DFT results

r2SCAN meta-GGA run on RuPdO4 (Cmmm) finished: resistivity–mean free path product along the worst axis = 32.2 ×10⁻¹⁶ Ω m²
r2SCAN+rVV10 run on SnBiSe (R3m) finished: resistivity–mean free path product along the worst axis = 188 ×10⁻¹⁶ Ω m²
r2SCAN meta-GGA run on GaZn4Ni5 (P4/mmm) finished: resistivity–mean free path product along the worst axis = 12.2 ×10⁻¹⁶ Ω m²
r2SCAN meta-GGA run on Y3Pt7Ag2 (R-3m) finished: resistivity–mean free path product along the worst axis = 20.7 ×10⁻¹⁶ Ω m²
r2SCAN meta-GGA run on Zn2Rh3W (P4/mmm) finished: resistivity–mean free path product along the worst axis = 15.4 ×10⁻¹⁶ Ω m²
r2SCAN meta-GGA run on Zn4CoZr5 (P4/mmm) finished: resistivity–mean free path product along the worst axis = 46.8 ×10⁻¹⁶ Ω m², spin polarization P of the electric current = 12 %
r2SCAN meta-GGA run on Ni5GaP2 (Immm) finished: resistivity–mean free path product along the worst axis = 12.9 ×10⁻¹⁶ Ω m²
r2SCAN meta-GGA run on AuAgPt2 (P4mm) finished: resistivity–mean free path product along the worst axis = 15.6 ×10⁻¹⁶ Ω m²
r2SCAN meta-GGA run on AgAu4Zn7 (P-1) finished: resistivity–mean free path product along the worst axis = 17.3 ×10⁻¹⁶ Ω m²
r2SCAN meta-GGA run on Ga2Zn4Hf3 (C2/m) finished: resistivity–mean free path product along the worst axis = 22.7 ×10⁻¹⁶ Ω m²
r2SCAN meta-GGA run on Ga2Ir2CoMnTi2 (P-4m2) finished: resistivity–mean free path product along the worst axis = 29.3 ×10⁻¹⁶ Ω m², spin polarization P of the electric current = 53 %
r2SCAN meta-GGA run on PtIrSc2 (P4/mmm) finished: resistivity–mean free path product along the worst axis = 14.3 ×10⁻¹⁶ Ω m²